First-principles data

the gas-phase dissociative ionization e⁻ + AlMe2(GeH3) → AlMe2⁺ + GeH3 + 2 e⁻ / r²SCAN-D4//ωB97X-D3(BJ) (remark: not checked against measurements) / thermochemical onset at 0 K: 9.09 eV
gas-phase dissociative ionization e⁻ + InEt2(hmds) → InEt(hmds) + C2H5⁺ + 2 e⁻, hmds: bis(trimethylsilyl)amido / ωB97M-V//ωB97X-D3(BJ) (remark: not checked against measurements) / thermochemical onset at 0 K: 10.51 eV
the gas-phase dissociative ionization e⁻ + CoCl2(tmeda) → CoCl2⁺ + tmeda + 2 e⁻, tmeda: tetramethylethylenediamine / r²SCAN-D4//ωB97X-D3(BJ) (remark: not checked against measurements) / thermochemical onset at 0 K: 12.19 eV
gas-phase dissociative electron attachment e⁻ + Zr(NMe2)(OH)2 → Zr(OH)2 + NMe2⁻ / r²SCAN-D4//ωB97X-D3(BJ) (remark: not checked against measurements; a ground state's spin is unsure) / thermochemical onset at 0 K: 3.47 eV
gas-phase electron–BFCl<sub>2</sub> collision process yielding the BFCl⁺ fragment ion, a neutral Cl atom and 2 free electrons / PBE0-D3(BJ)//ωB97X-D3(BJ) (remark: not checked against measurements) / thermochemical onset at 0 K: 13.07 eV
the gas-phase ion-pair formation e⁻ + ZrCl2(NEt2) → ZrCl2⁻ + NEt2⁺ (rearranged) + e⁻ / PBE0-D3(BJ)//ωB97X-D3(BJ) (remark: not checked against measurements) / thermochemical onset at 0 K: 7.90 eV
gas-phase dissociative electron attachment e⁻ + n-C3F7I → n-C3F7 + I⁻, parent molecule: heptafluoro-1-iodopropane / B2GP-PLYP-D3(BJ)//ωB97X-D3(BJ) (remark: not checked against measurements) / thermochemical onset at 0 K: -0.81 eV
the gas-phase dissociative electron attachment e⁻ + TiF4(NCMe) → TiF3(NCMe)⁻ + F, NCMe: acetonitrile / ωB97M-V//ωB97X-D3(BJ) (remark: not checked against measurements; a ground state's spin is unsure; spin-contaminated) / thermochemical onset at 0 K: 4.40 eV
gas-phase electron–IrOBr<sub>4</sub> collision process yielding the IrBr<sub>4</sub>⁺ fragment ion, a neutral O atom and 2 free electrons / CCSD(T)//ωB97X-D3(BJ) (remark: not checked against measurements; some of this molecule's thresholds have a large triples correction) / thermochemical onset at 0 K: 11.87 eV
electron-impact fragmentation of SeO(OH)<sub>2</sub> gas into the cation Se(OH)<sub>2</sub>⁺ and the atomic anion O⁻ / PBE0-D3(BJ)//ωB97X-D3(BJ) (remark: not checked against measurements) / thermochemical onset at 0 K: 11.37 eV
gas-phase ion-pair formation e⁻ + CuCp(SMe2) → Cu(SMe2)⁺ + Cp⁻ + e⁻ / ωB97M-V//ωB97X-D3(BJ) (remark: not checked against measurements) / thermochemical onset at 0 K: 7.17 eV
gas-phase dissociative ionization e⁻ + GaH2(NMe3) → GaH(NMe3) + H⁺ + 2 e⁻ / B2GP-PLYP-D3(BJ)//ωB97X-D3(BJ) (remark: not checked against measurements) / thermochemical onset at 0 K: 15.53 eV